First-principles data

r²SCAN predicts that orthorhombic Ti3VSi8 [Amm2, No. 38] ((001) biaxial strain, ε = -2.4%) has a N(E) within ~0.4 eV of EF of 0.330 states/eV per atom, an elastic strain energy of 20.07 meV atom⁻¹ and an avg. in-plane stress (+ = tension) of -10.09 GPa.

r²SCAN predicts that orthorhombic Li7Pb2 [Cmmm, No. 65] (+1.5% uniaxial deformation along [100], cell otherwise fixed) has a N(E) within ~0.4 eV of EF of 0.180 states/eV per atom.

GGA-PBE predicts that monoclinic Ca3ZnCu2O6 [P2/m, No. 10] has a N(E) within ~0.4 eV of EF of 0.147 states/eV per atom.

LDA gives NbMo2TaS8 [P-6m2] (at 2 GPa) (remark: doubtful) a N(E) within ~0.4 eV of EF of 0.344 states/eV per atom.

rVV10 gives trigonal Ge2SbGaTe5 [P3m1, No. 156] a N(E) within ~0.4 eV of EF of 0.389 states/eV per atom.

GGA-PBE gives orthorhombic NbSnReWS8 [Pmm2, No. 25] a N(E) within ~0.4 eV of EF of 0.348 states/eV per atom.

PBE+D3(BJ) predicts that tetragonal Sb2Sr2CaFe2O8 [I4/mmm, No. 139] (remark: doubtful: the average over energy may be far from the value at the Fermi level itself, and can even change the other way) has a N(E) within ~0.4 eV of EF of 0.295 states/eV per atom and a spin polarisation near the Fermi level of -50.41 %.

LAK predicts that cubic CsSb2Se6 [Fd-3m, No. 227] has a N(E) within ~0.4 eV of EF of 0.453 states/eV per atom.

GGA-PBEsol predicts that orthorhombic Nb4Zn3Al6Si3 [Pmm2, No. 25] has a N(E) within ~0.4 eV of EF of 0.274 states/eV per atom.

GGA-PBEsol predicts that Ga5AlN5P [P3m1] (at 4 GPa) has a N(E) within ~0.4 eV of EF of 0.053 states/eV per atom.

GGA-PBE predicts that orthorhombic ordered Sn0.5Ge0.5Te2 [Cmc21, No. 36] has a N(E) within ~0.4 eV of EF of 0.424 states/eV per atom.

GGA-PBEsol predicts that TaZr2C2Si [P3m1] has a N(E) within ~0.4 eV of EF of 0.328 states/eV per atom.